Computed values

At the r²SCAN-D4//ωB97X-D3(BJ) level, the gas-phase ion-pair formation e⁻ + W(CO)4(NMe3) → W(CO)4⁻ + NMe3⁺ + e⁻ (remark: not checked against measurements) shows a thermochemical reaction threshold ΔE(0 K) of 7.06 eV.
At the HSE06 on r²SCAN geometries level, an O atom (bonded to 3 In; 3.08 Å from the defect) at an O vacancy holding one H (charge +1; as H on metal; the missing O was bonded to 3 In and 1 Ga; nearest metals Ga at 1.9 Å, In at 2.1 Å, In at 2.3 Å, In at 2.7 Å and In at 3.6 Å) in In-Ga-O in the amorphous phase (In:Ga at. ratio 1:2) (remark: such values missed their lab check; a learned potential made the glass) shows a ¹⁷O quadrupolar coupling constant C_Q of 5.67 MHz.
According to r²SCAN on r²SCAN+rVV10 geometries, a surface Hf atom (bonded to 6 O, and to N of the adsorbate; 1.9 Å below the adsorbate-free surface's top heavy atom) beside the adsorbed product of the step O-H* + Sn(NMe2)4 → O-Sn(NMe2)3* + HNMe2 on hydroxyl-covered m-HfO<sub>2</sub>(-111) with terminal OH at 2.3/nm², bridging OH at 2.3/nm² and H<sub>2</sub>O at 2.3/nm² (at a coverage of 0.76/nm²) (remark: the product may have lower forms) has a ground-state partial charge on Hf from Bader analysis of 2.65 e and a final-state partial charge on Hf from Bader analysis, including the charge of the core hole of 2.77 e.
According to r²SCAN on HSE06 geometries, the Ca-Cl pair (Ca<sub>Zr</sub>–Cl<sub>O</sub>) in monoclinic O<sub>2</sub>Zr (P2<sub>1</sub>/c) (charge -2, spin 1/2, on the O site with 3 Zr at a mean 2.09 Å, about C1 symmetry, nucleus: Zr with 6 O at 2.05 to 2.29 Å and 1 Cl at 2.47 Å, with the most spin) (remark: hardly checked against measurements for such a metal; much of the isotropic part may be the PAW potential's error; the isotropic part is numerically unsure by about 3 MHz; the orbital term is left out, and may be large; the isotropic part lacks core polarization; in a test radical the isotropic part was over 25% off the all-electron value) has a ⁹¹Zr isotropic hyperfine coupling constant of 45.2 MHz.
At the PBEsol + harmonic transition-state theory on rescaled r²SCAN geometries and vibrations level, an extra O atom in amorphous Pd80Si20 (mean over cells, no tunneling) (remark: not checked against measurements; for H in metallic glasses such barriers are mostly above the measured ones; a learned potential made the glass; may be off by several orders of magnitude) shows a decadic logarithm of the 25 °C diffusion constant in m²/s of -27.5, a decadic logarithm of the 100 °C diffusion constant in m²/s of -23.4 and a decadic logarithm of the 400 °C diffusion constant in m²/s of -16.0.
According to HSE06 on r²SCAN geometries, a recoiling Ga atom in GaN (P6<sub>3</sub>mc) (wurtzite, coordinated by 4 N, 192-atom supercell at 0 K, recoil direction about 3° from [000-1] and 69° from the direction to a bonded neighbor, impact parameter 0.2 Å with the N atom 3.2 Å ahead, single trajectory at a recoil energy of 51.4 eV) (remark: not checked against measurements) has an excess energy of the relaxed damaged cell over the undamaged cell of 6.41 eV.
According to harmonic transition-state theory on optB88-vdW//rev-vdW-DF2, the reaction Zr(CH3)2(Cp)* → Zr(CH3)(Cp)* + CH3* on Si-terminated ZrSi2(021) (axes c < a < b) (remark: the same calculation in rev-vdW-DF2 missed its lab check on barriers) has a log10 k<sub>fwd</sub> (s⁻¹) at 200 °C of 9.3, a log10 k<sub>fwd</sub> (s⁻¹) at 300 °C of 9.7, a log10 k<sub>fwd</sub> (s⁻¹) at 400 °C of 10.0 and a log10 of the reverse reaction rate per site in s⁻¹ at unit coverages and 300 °C of 1.4.
At the harmonic transition-state theory on r²SCAN+rVV10//rev-vdW-DF2 level, the decomposition of CH<sub>3</sub>OH* to CH<sub>2</sub>OH* + H* over Ru(0001) in the presence of coadsorbed cyclopentadienyl (Cp) at 1.9 nm⁻² (supercell area of 1.59 nm²) (remark: the same calculation in rev-vdW-DF2 missed its lab check on clean surfaces' barriers) shows a log10 k<sub>fwd</sub> (s⁻¹) at 200 °C of 6.1, a log10 k<sub>fwd</sub> (s⁻¹) at 300 °C of 7.2, a log10 k<sub>fwd</sub> (s⁻¹) at 400 °C of 7.9 and a log10 of the reverse reaction rate per site in s⁻¹ at unit coverages and 300 °C of 4.5.